First-principles data

Within scalar-relativistic r2SCAN, the Fe–Zr pair (neutral atoms, isolated) (lab energies for Zr on stationary Fe, classical scattering off the repulsive wall of the lowest electronic state found) (remark: not checked against measurements) is found to have a nuclear stopping cross section (at 263 eV) of 434 eV Å², a nuclear stopping cross section (at 790 eV) of 860 eV Å², a nuclear stopping cross section (at 2634 eV) of 1660 eV Å² and a nuclear stopping cross section (at 7901 eV) of 2600 eV Å².
Within scalar-relativistic r2SCAN, the S–Kr pair (neutral atoms, isolated) (lab energies for Kr on stationary S, classical scattering off the repulsive wall of the lowest electronic state found) (remark: not checked against measurements) is found to have a nuclear stopping cross section (at 361 eV) of 573 eV Å², a nuclear stopping cross section (at 1084 eV) of 1010 eV Å², a nuclear stopping cross section (at 3614 eV) of 1600 eV Å² and a nuclear stopping cross section (at 10841 eV) of 2270 eV Å².
the Si–Br pair (neutral atoms, isolated) (lab energies for Br on stationary Si, classical scattering off the repulsive wall of the lowest electronic state found) was studied in scalar-relativistic r2SCAN (remark: not checked against measurements), where its nuclear stopping cross section (at 385 eV) equals 540 eV Å², its nuclear stopping cross section (at 1154 eV) equals 911 eV Å², its nuclear stopping cross section (at 3845 eV) equals 1500 eV Å² and its nuclear stopping cross section (at 11535 eV) equals 2080 eV Å².
Within scalar-relativistic r2SCAN, the Rh–Xe pair (neutral atoms, isolated) (lab energies for Rh on stationary Xe, classical scattering off the repulsive wall of the lowest electronic state found) (remark: not checked against measurements) is found to have a nuclear stopping cross section (at 178 eV) of 475 eV Å², a nuclear stopping cross section (at 535 eV) of 933 eV Å², a nuclear stopping cross section (at 1784 eV) of 1750 eV Å² and a nuclear stopping cross section (at 5351 eV) of 2860 eV Å².